Calculations on Tl2SnMg2Te4 [C2/m] with HSE06 (remark: without LO-TO splitting) yield a highest phonon wavenumber at q = 0 (without LO–TO splitting) of 276 cm-1.
With HSE06, we obtain for RuPb2 [I4/mcm] (pressurized to 6 GPa) (remark: without LO-TO splitting) a highest phonon wavenumber at q = 0 (without LO–TO splitting) of 212 cm-1.
Calculations on HfMnGa [I4mm] with LDA (remark: without LO-TO splitting) yield a highest phonon wavenumber at q = 0 (without LO–TO splitting) of 246 cm-1.
With HSE06, we obtain for La2AuAg3 [Pmm2] (at 3 GPa) (remark: without LO-TO splitting) a highest phonon wavenumber at q = 0 (without LO–TO splitting) of 164 cm-1.
With r2SCAN, we obtain for ZnPt2In [Pmm2] (remark: without LO-TO splitting) a highest phonon wavenumber at q = 0 (without LO–TO splitting) of 191 cm-1.
With PET-OMAD-S+D3(BJ) (machine-learned potential), we obtain for Au2CdSiTe4 [I-42m] (remark: without LO-TO splitting) a highest phonon wavenumber at q = 0 (without LO–TO splitting) of 343 cm-1.
Calculations on Be2CuAlTe4 [I-42m] (pressurized to 3 GPa) with HISS (remark: without LO-TO splitting) yield a highest phonon wavenumber at q = 0 (without LO–TO splitting) of 510 cm-1.
With r2SCAN, we obtain for β′-MoO3 ((001)-plane biaxial strain: +1%) (remark: without LO-TO splitting) a highest phonon wavenumber at q = 0 (without LO–TO splitting) of 1030 cm-1. Experiment gives unstrained MoO3 (Pnma) a highest zone-centre phonon of 996 cm⁻¹ (298 K, b_u Mo-O1 stretch, infrared spectroscopy).
Calculations on TaInO2 [R-3m] with HSE06 (remark: without LO-TO splitting) yield a highest phonon wavenumber at q = 0 (without LO–TO splitting) of 491 cm-1.
Calculations on BaSrB2Se5 [P1] with r2SCAN (remark: without LO-TO splitting) yield a highest phonon wavenumber at q = 0 (without LO–TO splitting) of 804 cm-1.
With PET-MAD-S 1.6 (machine-learned potential), we obtain for NaTaAs2 [I-42d] (remark: without LO-TO splitting) a highest phonon wavenumber at q = 0 (without LO–TO splitting) of 284 cm-1.
With r2SCAN+rVV10, we obtain for Sn2P2Te5 [P-3m1] (remark: without LO-TO splitting) a highest phonon wavenumber at q = 0 (without LO–TO splitting) of 251 cm-1.